crystal, space group, system, functional, remark, result
orthorhombic In₈SeSTe₆, Cmm2, under uniaxial strain of +3% in the [001] direction, PBE, -, "energy relative to the unstrained cell 2.324 meV/atom; uniaxial stress, positive in tension 0.754 GPa"
hexagonal MnFeGe, P6₃/mmc, [11̄00]–[0001] shear strain: +6.75%, PET-OMat-S (machine-learned potential), -, energy relative to the unstrained cell 3.512 meV/atom; shear stress 1.440 GPa
BiOI, -, "sheet, +2% uniaxial strain along a shortest lattice vector", PET-OMat-S+D3(BJ) (machine-learned potential), -, "energy relative to the unstrained cell 2.326 meV/atom; uniaxial stress, positive in tension 1.393 N/m"
6H-SiC, P63mc, -2% biaxial strain in the (0001) plane, Tersoff (force field), -, "energy relative to the unstrained cell 15.97 meV/atom; mean in-plane stress, positive in tension -12.79 GPa"
rhombohedral Li₂FeNi₃O₈, R3̄m, under uniaxial strain of -1.5% in the [0001] direction, PBEsol, doubtful, "energy relative to the unstrained cell 1.532 meV/atom; uniaxial stress, positive in tension -3.337 GPa"
ScIn2GaN4, P3m1, +2.4% biaxial strain in the (0001) plane, CHGNet 0.3.0 (machine-learned potential), -, "energy relative to the unstrained cell 7.579 meV/atom; mean in-plane stress, positive in tension 3.491 GPa"
InAlP2, P-4m2, +1.6% biaxial strain in the (001) plane, PET-MAD-S 1.6 (machine-learned potential), -, "energy relative to the unstrained cell 3.559 meV/atom; mean in-plane stress, positive in tension 1.534 GPa"
beta-tridymite SiO₂, P6₃/mmc, "(0001) in-plane biaxial strain of +2.4%, no out-of-plane cell relaxation", non-SCC DFTB (tight binding), -, "energy relative to the unstrained cell 21.19 meV/atom; mean in-plane stress, positive in tension 8.326 GPa"
hexagonal ZrMoS₄, P6̄m2, under uniaxial strain of -1.6% in the [0001] direction, PBE+D3(BJ), -, "energy relative to the unstrained cell 1.130 meV/atom; uniaxial stress, positive in tension -1.036 GPa"
Sn3Ge4Si3, R3m, +1.8% shear strain between [1-100] and [0001], PET-OMat-S (machine-learned potential), -, energy relative to the unstrained cell 0.832 meV/atom; shear stress 0.561 GPa
rhombohedral K₄AlTaCl₁₂, R3̄m, +2.4% (101̄0) biaxial strain, MACE-MPA-0 (machine-learned potential), doubtful: it relaxed to a cell whose proportions differ from the given one's by over 8%, "energy relative to the unstrained cell 0.701 meV/atom; mean in-plane stress, positive in tension 0.183 GPa"
TiN, P63/mmc, -2% uniaxial strain along [11-20], GFN1-xTB (tight binding), -, "energy relative to the unstrained cell 4.264 meV/atom; uniaxial stress, positive in tension -7.311 GPa"
Pb4SeTe3, R-3m, +1.5% uniaxial strain along [11-20], rev-vdW-DF2, -, "energy relative to the unstrained cell 1.094 meV/atom; uniaxial stress, positive in tension 0.683 GPa"
hexagonal Ba₂AgAuBi₂, P6̄m2, "uniaxially strained by -3% along [0001], zero transverse strain", LDA, -, "energy relative to the unstrained cell 4.937 meV/atom; uniaxial stress, positive in tension -1.578 GPa"
AuCuSn8, C222, +1% uniaxial strain along [100], optB88-vdW, -, "energy relative to the unstrained cell 0.490 meV/atom; uniaxial stress, positive in tension 0.492 GPa"
rhombohedral ordered Al₀.₅In₀.₅N, R3m, "(0001) in-plane biaxial strain of +2%, no out-of-plane cell relaxation", PBEsol, -, "energy relative to the unstrained cell 11.52 meV/atom; mean in-plane stress, positive in tension 7.004 GPa"
orthorhombic ordered Si₀.₅Ge₀.₅, Pmm2, +1.5% (001) biaxial strain, GFN1-xTB (tight binding), -, "energy relative to the unstrained cell 3.654 meV/atom; mean in-plane stress, positive in tension 1.655 GPa"
V₂O₅, -, "two-dimensional crystal, isotropic in-plane strain of +1.5%", PBE, -, "energy relative to the unstrained cell 3.040 meV/atom; mean in-plane stress, positive in tension 2.074 N/m"
hexagonal-diamond Ge, P6₃/mmc, [112̄0]–[0001] shear strain: +1.2%, r2SCAN, -, energy relative to the unstrained cell 0.587 meV/atom; shear stress 0.532 GPa
trigonal ordered W₀.₅Mo₀.₅N, P3̄m1, -1% (0001) biaxial strain, PET-OMat-S (machine-learned potential), -, "energy relative to the unstrained cell 4.396 meV/atom; mean in-plane stress, positive in tension -7.114 GPa"
D8m W₅Si₃, -, under uniaxial strain of +1% in the [001] direction, PET-OMAD-S (machine-learned potential), -, "energy relative to the unstrained cell 1.345 meV/atom; uniaxial stress, positive in tension 2.948 GPa"
trigonal Se, P3221, +1% uniaxial strain along [0001], r2SCAN+rVV10, doubtful: it relaxed to a cell whose proportions differ from the given one's by over 8%, "energy relative to the unstrained cell 0.552 meV/atom; uniaxial stress, positive in tension 0.630 GPa"
HfZr3O8, Amm2, +3% biaxial strain in the (001) plane, PET-MAD-S 1.6 (machine-learned potential), -, "energy relative to the unstrained cell 34.46 meV/atom; mean in-plane stress, positive in tension 15.63 GPa"
Al2PAs, Pm, "+1.6% uniaxial strain along [010], other dimensions held", PBE, -, "energy relative to the unstrained cell 2.368 meV/atom; uniaxial stress, positive in tension 2.169 GPa"
monoclinic Mg₁₀TlGa, C2, -4.5% (001) biaxial strain, SevenNet-l3i5 (machine-learned potential), -, "energy relative to the unstrained cell 11.16 meV/atom; mean in-plane stress, positive in tension -1.717 GPa"
Co2PtNiSi4, Pm, -3% biaxial strain in the (001) plane, MACE-MPA-0 (machine-learned potential), -, "energy relative to the unstrained cell 21.31 meV/atom; mean in-plane stress, positive in tension -9.300 GPa"
palmierite-type Ba₃Nb₂O₈, -, under uniaxial strain of +1.5% in the [11̄00] direction, PBE, -, "energy relative to the unstrained cell 0.671 meV/atom; uniaxial stress, positive in tension 0.881 GPa"
cubic BaSnO₃, -, +1.5% (111) biaxial strain, r2SCAN, -, "energy relative to the unstrained cell 5.988 meV/atom; mean in-plane stress, positive in tension 4.696 GPa"
monoclinic TaWMoP₃, Cm, -1% (100) biaxial strain, PET-MAD-S 1.6 (machine-learned potential), -, "energy relative to the unstrained cell 3.210 meV/atom; mean in-plane stress, positive in tension -3.600 GPa"
monoclinic AgCrS₂, C2/m, +1.2% (001) biaxial strain, MACE-MPA-0 (machine-learned potential), doubtful, "energy relative to the unstrained cell 3.262 meV/atom; mean in-plane stress, positive in tension 1.478 GPa"
orthorhombic HfTiGe₂Si₂, F222, -2.4% (001) biaxial strain, PET-OMAD-S (machine-learned potential), -, "energy relative to the unstrained cell 15.59 meV/atom; mean in-plane stress, positive in tension -6.981 GPa"
cubic Si₄Ge₃C, P4̄3m, +1% (111) biaxial strain, PBEsol, -, "energy relative to the unstrained cell 2.462 meV/atom; mean in-plane stress, positive in tension 2.218 GPa"